Calculated properties

We ran DFT-r2SCAN on a Zn atom (bonded to 4 O; 3.36 Å from the defect) at an O vacancy holding one H (charge +1; as H on metal; the missing O was bonded to 1 Ga and 2 Zn; nearest metals Ga at 1.7 Å, Zn at 2.0 Å, Zn at 2.1 Å, Ga at 3.0 Å and Zn at 3.4 Å) in amorphous gallium zinc oxide with an atomic Ga:Zn ratio of 1:2 (remark: such values missed their lab check; a learned potential made the glass) and found that its ⁶⁷Zn NQCC (C_Q) is 14.0 MHz and its η (EFG) is 0.64.
When a Zn atom (bonded to 4 O at 1.95 to 2.05 Å) in amorphous indium zinc oxide with an atomic In:Zn ratio of 1:5 (pristine structure from quench run 6) is calculated with r2SCAN with semicore states (remark: such values missed their lab check; a learned potential made the glass), the ⁶⁷Zn NQCC (C_Q) is 15.9 MHz.
When a Zn atom (bonded to 4 O; 3.31 Å from the defect) at an O vacancy (charge 0; the missing O was bonded to 1 Ga and 3 Zn; nearest metals Ga at 1.4 Å, Zn at 1.7 Å, Zn at 1.7 Å, Zn at 2.3 Å and Zn at 3.3 Å) in amorphous oxide with a metal composition of In:Ga:Zn = 1:1:2 is calculated with LAK on r2SCAN geometries (remark: such values missed their lab check; a learned potential made the glass), the ⁶⁷Zn NQCC (C_Q) is -22.7 MHz.
When a Zn atom (bonded to 4 O; 3.24 Å from the defect) at an O vacancy (charge +2; the missing O was bonded to 2 In and 2 Zn; nearest metals Zn at 2.2 Å, In at 2.5 Å, In at 2.6 Å, Zn at 2.7 Å and Zn at 3.1 Å) in amorphous indium zinc oxide with an atomic In:Zn ratio of 1:2 is calculated with LAK on r2SCAN geometries (remark: such values missed their lab check; a learned potential made the glass), the ⁶⁷Zn NQCC (C_Q) is -11.6 MHz.